According to SevenNet-l3i5 (machine-learned potential), V_O[0] in NaCuO (I4/mmm, tetragonal) (supercell size: 36 atoms, reference: pure elements) has an E_form of 4.14 eV.

According to SevenNet-0 (machine-learned potential), S_i[0] in SnGe3S2Se2 (Pm, monoclinic) (supercell size: 32 atoms, reference: pure elements) (remark: doubtful: it includes the strain energy of another functional's geometry) has an E_form of 0.80 eV.

At the PBEsol level, AlGaSb2 (Cm, monoclinic) shows an E_f of -0.10 eV atom⁻¹.

At the PBEsol level, Ba2TaSnO6 (Fm-3m) shows a B_0 of 141 GPa.

At the PBE level, In substituting for Sn (next to 4 Ge) in Sn2Ge7Si3 (P3m1) (25% In) shows a theoretical HOMO-LUMO gap of 0.000 eV.

At the PBE+D3(BJ) level, a 2D sheet of brucite MgH2O2 (5L) shows a cleavage energy of 0.62 J/m2.

At the PBEsol level, AgCu6(001) surface (C2/m, monoclinic) (film 5.7 angstroms in thickness) shows a surface energy γ of 2.00 J/m2.

According to PBE, V_N[0] (next to 2 Ge and 1 Si) in Ge5SiN8 (I-4, tetragonal) (calculated in a cell of 28 atoms) (remark: doubtful: the moment doesn't fit the electron count, so bands are partly filled on this k-mesh) has a theoretical largest energy gap near the Fermi level of 0.915 eV and a theoretical HOMO-LUMO gap of 0.000 eV.